Calculated properties

Within PBE, CuHfMnP (I4$_{1}$/amd) is found to have a magnetic moment per atom of 0.00 μ_B/atom.
Within r²SCAN, a 2D sheet of FeI$_{2}$ (+2% in-plane biaxial strain) (remark: not the ground state) is found to have a magnetic moment per atom of 1.33 μ_B/atom.
Within rVV10, VSnTe4 (P2/m) (on the lattice of VPtTe4) is found to have a magnetic moment per atom of 0.17 μ_B/atom.
O$_{8}$Ta$_{2}$TiY (C2) was studied in r²SCAN, where its magnetic moment per atom equals 0.08 μ_B/atom.
Within PBEsol, Mn2AuZn (P4/mmm) (+2.25% shear strain between [001] and [110]) is found to have a magnetic moment per atom of 0.00 μ_B/atom.
S$_{4}$SnV (Cmmm) (at 1.5 gigapascals) was studied in PBEsol, where its magnetic moment per atom equals 0.17 μ_B/atom.
AsNi$_{3}$Sr (P4/nmm) was studied in PBE, where its magnetic moment per atom equals 0.00 μ_B/atom.
Within PBE0, NiAs-type MnSe (P6$_{3}$/mmc) (under biaxial strain of +1% in the (0001) plane) is found to have a magnetic moment per atom of 0.00 μ_B/atom.
Within LDA, As$_{2}$LaLiV (Pmmm) (FM) is found to have a magnetic moment per atom of 0.34 μ_B/atom.
TmSb (P63/mmc) was studied in PBEsol, where its magnetic moment per atom equals 0.74 μ_B/atom.
Within r²SCAN, BiO$_{10}$V$_{4}$ (C2/m) is found to have a magnetic moment per atom of 0.20 μ_B/atom.
Au$_{2}$Cl$_{6}$Re (R$\bar{3}$) was studied in rVV10 (remark: not the ground state), where its magnetic moment per atom equals 0.33 μ_B/atom.
Within LAK, Co$_{7}$Fe (Cmm2) is found to have a magnetic moment per atom of 1.91 μ_B/atom.
MnO$_{2}$Zn (P3m1) (under biaxial strain of -1.5% in the (0001) plane) was studied in PBEsol, where its magnetic moment per atom equals 1.24 μ_B/atom.
Within r²SCAN, Ca$_{2}$Fe$_{2}$O$_{5}$Sr (Immm) is found to have a magnetic moment per atom of 0.00 μ_B/atom.
Within PBE+U, Gd$_{2}$Ge$_{2}$LiSi (Pnnm) is found to have a magnetic moment per atom of 2.45 μ_B/atom.
Within PBE+D3(BJ), NiS$_{4}$V (P$\bar{6}$m2) is found to have a magnetic moment per atom of 0.07 μ_B/atom.
Within PBE+U, F$_{3}$MnO$_{3}$V$_{2}$ (Pmn2$_{1}$) is found to have a magnetic moment per atom of 0.89 μ_B/atom.
C$_{2}$MnTa (Amm2) was studied in r²SCAN, where its magnetic moment per atom equals 0.54 μ_B/atom.
Within HSEsol, AlO$_{6}$Sb$_{2}$Ti (Pmm2) (at 7.5 gigapascals) is found to have a magnetic moment per atom of 0.09 μ_B/atom.
Within LDA, a 2D sheet of Mo$_{2}$Se$_{8}$TaV is found to have a magnetic moment per atom of 0.00 μ_B/atom.
Within r²SCAN, Ba3Nb2CrO9 (P-3m1) is found to have a magnetic moment per atom of 0.13 μ_B/atom.
EuCo2Si2 (I4/mmm) (-1% biaxial strain in the (001) plane) was studied in PBE, where its magnetic moment per atom equals 1.36 μ_B/atom.
Within PBEsol, RuCoPdNi (Pmmm) (+3% biaxial strain in the (001) plane, other dimensions held) is found to have a magnetic moment per atom of 1.14 μ_B/atom.
Within WC, FeNi$_{5}$ (P$\bar{3}$m1) (at 4 gigapascals) is found to have a magnetic moment per atom of 0.96 μ_B/atom.
CoGeNi (P3m1) (at the lattice parameters of PdNiGe) was studied in PBE, where its magnetic moment per atom equals 0.32 μ_B/atom.
Cu2CeYSe4 (C2/m, monoclinic) was studied in PBEsol (remark: doubtful: the smearing may have much effect on the result), where its magnetic moment per atom equals 0.12 μ_B/atom.
Within PBE, NbO$_{8}$Ti$_{3}$ (C2/m) (under biaxial strain of -0.75% in the (001) plane) is found to have a magnetic moment per atom of 0.04 μ_B/atom.
Within r²SCAN, Cl$_{3}$Co$_{2}$N$_{3}$Sc$_{2}$ (P$\bar{6}$m2) (remark: not the ground state) is found to have a magnetic moment per atom of 0.48 μ_B/atom.
Fe$_{3}$O$_{6}$Te (R3) was studied in PBE, where its magnetic moment per atom equals 0.42 μ_B/atom.
Within PBEsol, Ce$_{2}$O$_{6}$ScY (P3m1) (sheared by +1.5% between the [0001] and [1$\bar{1}$00] axes) is found to have a magnetic moment per atom of 0.20 μ_B/atom.
Hf1 Nb1 O8 V1 Zr1 (I-4, no. 82) (external pressure of 6 GPa) was studied in HSEsol, where its magnetic moment per atom equals 0.17 μ_B/atom.